Calculated properties

HSE06 on r2SCAN geometries gives an O atom (bonded to 2 Ga and 1 Zn; 2.74 Å from the defect) at interstitial H (charge -1; as a hydroxyl; nearest metals Ga at 2.5 Å, Ga at 2.5 Å, Ga at 2.5 Å, Zn at 2.6 Å and Ga at 3.2 Å) in amorphous GaZnO_x (Ga/Zn = 5/1) (remark: such values missed their lab check; a learned potential made the glass; metals trap two of the electrons) a quadrupole coupling C_Q of ¹⁷O of 5.51 MHz.
LAK on r2SCAN geometries predicts that an O atom (bonded to 2 Ga and 1 Zn; 3.63 Å from the defect) at interstitial H (charge -1; as H on metal; nearest metals Ga at 1.7 Å, Zn at 1.8 Å, Ga at 2.2 Å, Zn at 3.0 Å and Ga at 3.1 Å) in amorphous GaZnO_x (Ga/Zn = 2/1) (remark: such values missed their lab check; a learned potential made the glass; usually not the lowest form at this charge; the sign means little, as η is near 1) has a quadrupole coupling C_Q of ¹⁷O of -4.24 MHz.
r2SCAN gives an O atom (bonded to 2 In and 2 Zn at 1.98 to 2.35 Å) in amorphous In-Ga-Zn-O (In:Ga:Zn = 3:2:1) (pristine structure from quench run 3) (remark: such values missed their lab check; a learned potential made the glass) a quadrupole coupling C_Q of ¹⁷O of -2.59 MHz and a field-gradient asymmetry η of 0.61.
HSE06 on r2SCAN geometries gives an O atom (bonded to 3 Ga; 3.87 Å from the defect) at an O vacancy (charge 0; the missing O was bonded to 1 In and 2 Ga; nearest metals In at 1.6 Å, Ga at 1.7 Å, Ga at 2.4 Å, Ga at 3.2 Å and Ga at 3.7 Å) in amorphous InGaO_x (In/Ga = 1/2) (remark: such values missed their lab check; a learned potential made the glass) a quadrupole coupling C_Q of ¹⁷O of 6.86 MHz.